Calculated properties

Formula	System	Method	Remark	Calculated mean energy of the lowest impurity band in the gap (above the valence band edge) [eV]	Calculated bottom of the lowest impurity band in the gap (above the valence band edge) [eV]	Calculated top of the lowest impurity band in the gap (above the valence band edge) [eV]	Filling of the lowest impurity band in the gap [%]	Share on Zr of the lowest impurity band in the gap [%]	Share on Zr's neighbors of the lowest impurity band in the gap [%]
Zr_Zn-doped Zn$_{2}$SnO$_{4}$ (P$_{4122}$) at 12.5% site fraction, 3.1×10²¹ Zr/cm³	periodic array of neutral dopants, site beside 4 O, at the undoped r2SCAN lattice, site symmetry 1, no spin-orbit coupling	HSE06 on r2SCAN geometries	not checked against measurements; the host is distorted throughout the cell; another form is close in energy, and other methods may prefer it	0.12	0.06	0.17	100	0.0	7